DFT results

We ran GGA-PBEsol on Pt$_3$PdGe$_2$Si$_2$ (Pm, #6) and found that its average volume per atom is 16 Å³/atom. We ran GGA-PBE on YTi$_2$NbO$_8$ (I-4, #82) and found that its average volume per atom is 11 Å³/atom. We ran PBE+D3(BJ) on Pt2Se3Te (P-3m1) (+2% biaxial strain in the (0001) plane) and found that its average volume per atom is 21 Å³/atom. We ran GGA-PBEsol on In3Al3N4As2 (P3m1) and found that its average volume per atom is 17 Å³/atom.